At the r2SCAN+rVV10 level, one Xe atom in amorphous sp²-bonded BN (at one cell's bottleneck, in a ring of 7 B and 7 N atoms, centred 0.94 Å from the nearest atom of the undisturbed glass, closest contact Xe to N 2.58 Å, at the transition state) (remark: the glass is a bond-switching model; bonds of the glass change) shows a net atomic charge on Xe (Bader) of 0.08 e, a maximum displacement d_max of any glass atom of 1.81 Å, a glass deformation energy E_def of 4.06 eV and a residual deformation energy of the host after guest removal of 2.06 eV. According to r2SCAN+rVV10, one Xe atom in amorphous SiCN:H dielectric whose H atomic fraction is 39% (represented by Si₃₆N₂₂C₂₈H₅₄) (transition-state geometry, one cell's bottleneck, ring composition 12 Si, 5 C, 7 N, center 1.47 Å from the nearest unperturbed host atom, shortest guest–host distance 2.54 Å (Xe–H)) (remark: the glass is a bond-switching model) has a net atomic charge on Xe (Bader) of 0.04 e, a maximum displacement d_max of any glass atom of 1.54 Å and a glass deformation energy E_def of 1.92 eV. According to r2SCAN+rVV10, one Xe atom in borophosphosilicate glass (BPSG) with 3 B and 2 P atoms per 14 Si atoms (Si₂₈B₆P₄O₇₅ cell) (at the saddle point of the hop through one cell's limiting aperture, centered 1.57 Å from the closest atom of the undeformed glass, nearest contact Xe–O 2.83 Å) (remark: the glass is a bond-switching model; a lower path may be missing) has a net atomic charge on Xe (Bader) of 0.07 e, a maximum displacement d_max of any glass atom of 1.34 Å and a glass deformation energy E_def of 1.62 eV. According to r2SCAN+rVV10, one Xe atom in amorphous hydrogenated carbon (a-C:H) containing 36 at.% hydrogen (C₉₆H₅₄ model) (TS geometry, diffusion bottleneck of a single cell, 24-atom C ring, center 1.79 Å from the nearest atom of the guest-free host, shortest contact d(Xe–H) = 2.27 Å) (remark: the glass is a bond-switching model) has a net atomic charge on Xe (Bader) of 0.06 e, a maximum displacement d_max of any glass atom of 0.93 Å and a glass deformation energy E_def of 1.34 eV. At the r2SCAN+rVV10 level, one Xe atom in amorphous silicon oxycarbide with 9% C and no H (modelled as Si42C10O64) (at one cell's lowest site, centred 3.46 Å from the nearest atom of the undisturbed glass, closest contact Xe to O 3.49 Å, at rest) (remark: the glass is a bond-switching model) shows a net atomic charge on Xe (Bader) of 0.04 e, a maximum displacement d_max of any glass atom of 0.03 Å and a glass deformation energy E_def of 0.00 eV. At the r2SCAN+rVV10 level, one Xe atom in a-SiO₂ after densification (transition state with closest guest–host pair Xe···O at 2.70 Å, in one cell's bottleneck, bounded by a ring of 8 Si plus 8 O and centred 1.69 Å from the nearest atom of the glass without the guest) (remark: the glass is a bond-switching model) shows a net atomic charge on Xe (Bader) of 0.08 e, a maximum displacement d_max of any glass atom of 1.05 Å, a glass deformation energy E_def of 2.01 eV and a residual deformation energy of the host after guest removal of 0.08 eV. According to r2SCAN+rVV10, one Xe atom in FSG (SiOF) with 7 at.% F (modeled as Si₃₆F₈O₆₈) (transition state with closest guest–host pair Xe···O at 2.94 Å, in one cell's bottleneck, bounded by a ring of 7 Si plus 7 O and centred 2.47 Å from the nearest atom of the glass without the guest) (remark: the glass is a bond-switching model) has a net atomic charge on Xe (Bader) of 0.05 e, a maximum displacement d_max of any glass atom of 0.50 Å and a glass deformation energy E_def of 0.49 eV. According to r2SCAN on r2SCAN+rVV10 geometries, a Xe atom (bonded to 2 F) of gaseous xenon difluoride (XeF2) (free molecule) has a net Bader charge of the xenon atom in the ground state of 1.20 e and a Bader charge on core-ionised Xe, counting the hole's positive charge of 1.70 e. According to r2SCAN+rVV10, one Xe atom in a-SiN:H ([H] = 20 at.%, cell composition Si₄₄N₆₂H₂₆) (static, min.-energy site, 1 cell, d(center–nearest atom) = 2.13 Å in pristine glass, min. contact d(Xe···H) = 2.40 Å) (remark: the glass is a bond-switching model) has a net atomic charge on Xe (Bader) of 0.04 e, a maximum displacement d_max of any glass atom of 0.46 Å and a glass deformation energy E_def of 0.49 eV. According to r2SCAN+rVV10, one Xe atom in a-SiC:H with 42 at.% H (modeled as Si₄₀C₄₄H₆₀) (at the saddle point of the hop through one cell's limiting aperture, centered 1.45 Å from the closest atom of the undeformed glass, nearest contact Xe–H 2.53 Å) (remark: the glass is a bond-switching model) has a net atomic charge on Xe (Bader) of 0.04 e, a maximum displacement d_max of any glass atom of 2.60 Å and a glass deformation energy E_def of 1.61 eV. At the r2SCAN on r2SCAN+rVV10 geometries level, a Xe atom (bonded to Ru of the surface) of reacted XeF2 (split into Xe (on Ru) and 2 × F (on Ru)) on clean Ru(0001) (areal coverage of 0.99 per square nanometer) (remark: other products may be lower) shows a net Bader charge of the xenon atom in the ground state of 0.10 e, a Bader charge on core-ionised Xe, counting the hole's positive charge of 0.80 e and a ΔN_Bader of the adsorbate (core-hole state minus ground state, overestimates charge transfer) of 0.36. At the r2SCAN+rVV10 level, one Xe atom in low-k organosilicate glass (SiCOH) with a 1:1 CH3:Si ratio (Si₂₂C₂₂O₃₃H₆₆ supercell) (at the saddle point of the hop through one cell's limiting aperture, centered 1.77 Å from the closest atom of the undeformed glass, nearest contact Xe–H 2.82 Å) (remark: the glass is a bond-switching model) shows a net atomic charge on Xe (Bader) of 0.02 e, a maximum displacement d_max of any glass atom of 2.74 Å, a glass deformation energy E_def of 0.33 eV and a residual deformation energy of the host after guest removal of 0.09 eV. According to r2SCAN+rVV10, one Xe atom in amorphous SiCN:H dielectric whose H atomic fraction is 21% (represented by Si₄₆N₃₂C₂₆H₂₈) (transition-state geometry, one cell's bottleneck, ring composition 11 Si, 5 C, 6 N, center 1.83 Å from the nearest unperturbed host atom, shortest guest–host distance 2.49 Å (Xe–H)) (remark: the glass is a bond-switching model) has a net atomic charge on Xe (Bader) of 0.03 e, a maximum displacement d_max of any glass atom of 1.61 Å and a glass deformation energy E_def of 1.05 eV.